First-principles data

adsorbate-free Ir(111) surface, ordered monolayer of the sulfonic acid C4H10O3S (R-SO3H → RSO3* + ½ H2, R = butyl), 5.24 molecules per nm², 1 per cell by rev-vdW-DF2 (remark: not checked against measurements; a thicker slab probably binds a little more strongly) → average reaction energy per adsorbate (uncoated surface and gas as reference, negative = favourable) -1.07 eV, reaction energy per unit area relative to the uncoated surface and gas-phase molecules (negative = favorable) -5.6 eV/nm²
bare w-ZnO(10-10), ordered monolayer of the sulfonic acid C4H10O3S (R-SO3H → RSO3* + H*, R = butyl, H* on a surface anion), 3.98 molecules per nm², 2 per cell by optB88-vdW on rev-vdW-DF2 geometries (remark: not checked against measurements) → average reaction energy per adsorbate (uncoated surface and gas as reference, negative = favourable) -3.05 eV